Computed values

Calculations on La6Cu6O17 (space group P312) with r²SCAN yield a partial DOS of La 5d states at EF per eV and La atom of 0.014, a partial DOS of La 4f states at EF per eV and La atom of 0.009, a partial DOS of Cu 3d states at EF per eV and Cu atom of 0.28 and a partial DOS of O 2p states at EF per eV and O atom of 0.12.
Calculations on MnRhIr6 (space group P4/mmm) with r²SCAN yield a partial DOS of Mn 3d states at EF per eV and Mn atom of 0.70, a partial DOS of Rh 4d states at EF per eV and Rh atom of 1.10 and a partial DOS of Ir 5d states at EF per eV and Ir atom of 0.96.
Calculations on BaSc2S3 (space group P-3m1, no. 164) with r²SCAN yield a partial DOS of Ba 5d states at EF per eV and Ba atom of 0.62, a partial DOS of Sc 3d states at EF per eV and Sc atom of 0.85 and a partial DOS of S 3p states at EF per eV and S atom of 0.054.
With r2SCAN+rVV10, we obtain for In6GaBi2 (space group C2/m, no. 12) a partial DOS of In 5s states at EF per eV and In atom of 0.12, a partial DOS of In 5p states at EF per eV and In atom of 0.27, a partial DOS of Ga 4s states at EF per eV and Ga atom of 0.16, a partial DOS of Ga 4p states at EF per eV and Ga atom of 0.24, a partial DOS of Bi 6s states at EF per eV and Bi atom of 0.043 and a partial DOS of Bi 6p states at EF per eV and Bi atom of 0.51.
Calculations on MgTi5S10 (space group P-1, no. 2) with r²SCAN yield a partial DOS of Ti 3d states at EF per eV and Ti atom of 1.19 and a partial DOS of S 3p states at EF per eV and S atom of 0.11.
Calculations on Ti4Mo2Al3 (space group C2/m, no. 12) with r²SCAN yield a partial DOS of Ti 3d states at EF per eV and Ti atom of 1.13, a partial DOS of Mo 4d states at EF per eV and Mo atom of 0.59 and a partial DOS of Al 3p states at EF per eV and Al atom of 0.29.
Calculations on U3Co2Si7 (space group Cmmm) with r²SCAN yield a partial DOS of U 6d states at EF per eV and U atom of 0.25, a partial DOS of U 5f states at EF per eV and U atom of 1.18, a partial DOS of Co 3d states at EF per eV and Co atom of 0.39 and a partial DOS of Si 3p states at EF per eV and Si atom of 0.11.
With r²SCAN, we obtain for Li3Au5 (space group Cmmm, no. 65) a partial DOS of Au 5d states at EF per eV and Au atom of 0.073.
Calculations on GdMgCu (space group P-62m, no. 189) with r²SCAN yield a partial DOS of Gd 5d states at EF per eV and Gd atom of 1.40, a partial DOS of Gd 4f states at EF per eV and Gd atom of 0.050 and a partial DOS of Cu 3d states at EF per eV and Cu atom of 0.095.
With r²SCAN, we obtain for MgNiRh2B (space group P4/mmm, no. 123) a partial DOS of Ni 3d states at EF per eV and Ni atom of 0.70, a partial DOS of Rh 4d states at EF per eV and Rh atom of 0.56 and a partial DOS of B 2p states at EF per eV and B atom of 0.044.
Calculations on Y3CoGa3Ge2 (space group P-62m, no. 189) with r²SCAN yield a partial DOS of Y 4d states at EF per eV and Y atom of 0.38, a partial DOS of Co 3d states at EF per eV and Co atom of 0.54, a partial DOS of Ga 4s states at EF per eV and Ga atom of 0.028, a partial DOS of Ga 4p states at EF per eV and Ga atom of 0.13, a partial DOS of Ge 4s states at EF per eV and Ge atom of 0.019 and a partial DOS of Ge 4p states at EF per eV and Ge atom of 0.087.
With r2SCAN+rVV10, we obtain for Sr4Zn3Sb8 (space group I-42m, no. 121) a partial DOS of Sr 4d states at EF per eV and Sr atom of 0.30, a partial DOS of Zn 3d states at EF per eV and Zn atom of 0.025, a partial DOS of Sb 5s states at EF per eV and Sb atom of 0.034 and a partial DOS of Sb 5p states at EF per eV and Sb atom of 0.82.
Calculations on Mg6In5Ga (space group C2/m) with r²SCAN yield a partial DOS of In 5s states at EF per eV and In atom of 0.10, a partial DOS of In 5p states at EF per eV and In atom of 0.44, a partial DOS of Ga 4s states at EF per eV and Ga atom of 0.095 and a partial DOS of Ga 4p states at EF per eV and Ga atom of 0.48.
With r²SCAN, we obtain for Ba2PdSi (space group Amm2, no. 38) a partial DOS of Ba 5d states at EF per eV and Ba atom of 0.48, a partial DOS of Pd 4d states at EF per eV and Pd atom of 0.18 and a partial DOS of Si 3p states at EF per eV and Si atom of 0.44.
Calculations on CsCl-type PuRu (space group Pm-3m, no. 221) with r²SCAN yield a partial DOS of Pu 6d states at EF per eV and Pu atom of 0.30, a partial DOS of Pu 5f states at EF per eV and Pu atom of 2.08 and a partial DOS of Ru 4d states at EF per eV and Ru atom of 0.58.
With r²SCAN, we obtain for Sc3CS2 (space group Immm, no. 71) a partial DOS of Sc 3d states at EF per eV and Sc atom of 0.48, a partial DOS of C 2p states at EF per eV and C atom of 0.064 and a partial DOS of S 3p states at EF per eV and S atom of 0.047.